First-principles data

| compound | method | remark | result |
|---|---|---|---|
| amorphous Si11Te89 (at.%) | r²SCAN+rVV10 | a learned potential made the glass | harmonic heat capacity at 100 K 0.170 J/(g K); harmonic heat capacity at 150 K 0.188 J/(g K); harmonic heat capacity at 200 K 0.198 J/(g K); harmonic heat capacity at 250 K 0.203 J/(g K); harmonic heat capacity at 300 K 0.206 J/(g K); harmonic heat capacity at 400 K 0.209 J/(g K) |
| amorphous Zr0.53Ba0.47O0.931N0.399 | r²SCAN+rVV10 | a learned potential made the glass | harmonic heat capacity at 100 K 0.182 J/(g K); harmonic heat capacity at 150 K 0.250 J/(g K); harmonic heat capacity at 200 K 0.298 J/(g K); harmonic heat capacity at 250 K 0.332 J/(g K); harmonic heat capacity at 300 K 0.356 J/(g K); harmonic heat capacity at 400 K 0.385 J/(g K) |
| amorphous (SiO2)0.746(ZrO2)0.173(Al2O3)0.081 | r²SCAN+rVV10 | a learned potential made the glass | harmonic heat capacity at 100 K 0.241 J/(g K); harmonic heat capacity at 150 K 0.377 J/(g K); harmonic heat capacity at 200 K 0.491 J/(g K); harmonic heat capacity at 250 K 0.584 J/(g K); harmonic heat capacity at 300 K 0.661 J/(g K); harmonic heat capacity at 400 K 0.775 J/(g K) |
| amorphous Hf44Al29Si17Zr10 oxynitride with 19% N | r²SCAN+rVV10 | a learned potential made the glass | harmonic heat capacity at 500 K 0.453 J/(g K); harmonic heat capacity at 600 K 0.474 J/(g K) |
| amorphous Si0.61Ca0.39O0.723N0.591 | r²SCAN+rVV10 | a learned potential made the glass | harmonic heat capacity at 100 K 0.256 J/(g K); harmonic heat capacity at 150 K 0.406 J/(g K); harmonic heat capacity at 200 K 0.529 J/(g K); harmonic heat capacity at 250 K 0.629 J/(g K); harmonic heat capacity at 300 K 0.709 J/(g K); harmonic heat capacity at 400 K 0.826 J/(g K) |
| amorphous C78H22 (mass density 1.854 g cm⁻³) | r²SCAN+rVV10 | a learned potential made the glass | harmonic heat capacity at 100 K 0.184 J/(g K); harmonic heat capacity at 150 K 0.343 J/(g K); harmonic heat capacity at 200 K 0.518 J/(g K); harmonic heat capacity at 250 K 0.697 J/(g K); harmonic heat capacity at 300 K 0.873 J/(g K); harmonic heat capacity at 400 K 1.19 J/(g K) |
| amorphous (Nb2O5)0.265(WO3)0.529(Ta2O5)0.206 | r²SCAN+rVV10 | a learned potential made the glass; the cells have voids | harmonic heat capacity at 100 K 0.155 J/(g K); harmonic heat capacity at 150 K 0.224 J/(g K); harmonic heat capacity at 200 K 0.277 J/(g K); harmonic heat capacity at 250 K 0.318 J/(g K); harmonic heat capacity at 300 K 0.348 J/(g K); harmonic heat capacity at 400 K 0.390 J/(g K) |
| amorphous (Ta2O5)0.586(Al2O3)0.138(ZrO2)0.276 | r²SCAN+rVV10 | a learned potential made the glass | harmonic heat capacity at 500 K 0.399 J/(g K); harmonic heat capacity at 600 K 0.414 J/(g K) |
| amorphous Ge45Sb17Te10Se28 (at.%) | r²SCAN+rVV10 | a learned potential made the glass | harmonic heat capacity at 500 K 0.278 J/(g K); harmonic heat capacity at 600 K 0.279 J/(g K) |
| amorphous (HfO2)0.663(Al2O3)0.105(ZrO2)0.177(TiO2)0.055 | r²SCAN+rVV10 | a learned potential made the glass | harmonic heat capacity at 500 K 0.400 J/(g K); harmonic heat capacity at 600 K 0.415 J/(g K) |
| amorphous Si71P15Zr14 oxide | r²SCAN+rVV10 | a learned potential made the glass | harmonic heat capacity at 100 K 0.247 J/(g K); harmonic heat capacity at 150 K 0.382 J/(g K); harmonic heat capacity at 200 K 0.494 J/(g K); harmonic heat capacity at 250 K 0.586 J/(g K); harmonic heat capacity at 300 K 0.664 J/(g K); harmonic heat capacity at 400 K 0.782 J/(g K) |
| amorphous Ge32Si33S35 (at.%) | r²SCAN+rVV10 | a learned potential made the glass | harmonic heat capacity at 100 K 0.267 J/(g K); harmonic heat capacity at 150 K 0.362 J/(g K); harmonic heat capacity at 200 K 0.424 J/(g K); harmonic heat capacity at 250 K 0.465 J/(g K); harmonic heat capacity at 300 K 0.491 J/(g K); harmonic heat capacity at 400 K 0.522 J/(g K) |